| Compound | Symmetry | Method | Result |
|---|---|---|---|
| PtTiZrHfS8 | P2/m | MACE-MPA-0+D3(BJ) (machine-learned potential) | shear modulus (Hill average) 23.63 GPa; Young's modulus (Hill average) 58.64 GPa; highest zone-centre vibration of the computed cell 335.5 cm⁻¹; Poisson's ratio (Hill average) 0.241 |
| Be4SiC3N8 | C2 | PET-OMAD-S+D3(BJ) (machine-learned potential) | shear modulus (Hill average) 240.8 GPa; Young's modulus (Hill average) 567.8 GPa; highest zone-centre vibration of the computed cell 1114 cm⁻¹; energy of mixing from BeCN2 and BeSiN2 in the I-42d structure 71.00 meV/atom; Poisson's ratio (Hill average) 0.179; longitudinal speed of sound in a polycrystal 13.56 km/s |
| Al3RhSc3Si2 | P-62m | SevenNet-l3i5 (machine-learned potential) | shear modulus (Hill average) 43.67 GPa; Young's modulus (Hill average) 115.8 GPa; elastic constant C11 161.4 GPa; elastic constant C12 85.05 GPa; elastic constant C13 87.67 GPa; elastic constant C33 155.2 GPa |
| AuCa2P | Cm | PET-OMat-S (machine-learned potential) | shear modulus (Hill average) 14.30 GPa; Young's modulus (Hill average) 38.06 GPa; Poisson's ratio (Hill average) 0.331; longitudinal speed of sound in a polycrystal 3.484 km/s; transverse speed of sound in a polycrystal 1.752 km/s; elastic Debye temperature 193.9 K |
| Cd2OS | I-42d | DFT-PBEsol | shear modulus (Hill average) 16.35 GPa; Young's modulus (Hill average) 45.95 GPa; elastic constant C11 91.56 GPa; elastic constant C12 74.82 GPa; elastic constant C13 75.30 GPa; elastic constant C33 90.74 GPa |
| TaZr3C2N2 | R-3m | PET-OMAD-S (machine-learned potential) | shear modulus (Hill average) 144.7 GPa; Young's modulus (Hill average) 362.9 GPa; elastic constant C11 424.4 GPa; elastic constant C12 136.1 GPa; elastic constant C13 175.3 GPa; elastic constant C33 394.2 GPa |
| Mg2SbPO6 | Cmcm | MACE-MPA-0 (machine-learned potential) | shear modulus (Hill average) 34.22 GPa; Young's modulus (Hill average) 89.79 GPa; highest zone-centre vibration of the computed cell 1099 cm⁻¹; Poisson's ratio (Hill average) 0.312; longitudinal speed of sound in a polycrystal 5.655 km/s; transverse speed of sound in a polycrystal 2.956 km/s |
| Sc5Ag4Al | P4/mmm | PET-MAD-S 1.6 (machine-learned potential) | shear modulus (Hill average) 37.71 GPa; Young's modulus (Hill average) 97.29 GPa; elastic constant C11 106.3 GPa; elastic constant C12 61.30 GPa; elastic constant C13 63.25 GPa; elastic constant C33 106.2 GPa |